CdMnBr$_{3}$Cl, nanosheet / GGA-PBEsol / maximum atom-resolved spin moment 4.411 μ_B / E$_{mix}$ (reference: CdMnCl$_{4}$ and CdMnBr$_{4}$ sheets of the same type) 1.037 meV/atom
Mn4CoNiCu2Sb4 [I-42m] / GGA-PBEsol / magnetic moment 1.40 Bohr magnetons per atom
CoNiSi [Pnma], (001) surface, 10.5 Å film / GGA-PBEsol / avg. NN distance r$_{NN}$ 2.275 Å / film thickness (nucleus to nucleus) 9.372 Å / shortest interatomic distance 2.192 Å
monoclinic ordered Ge$_{1.5}$Si$_{1.5}$N$_{4}$ [Pm], neutral germanium monovacancy (site 2 of 3), 28 atoms/cell / PBEsol+D3 / total spin magnetic moment of the cell 4 μ_B / maximum atom-resolved spin moment 0.906 μ_B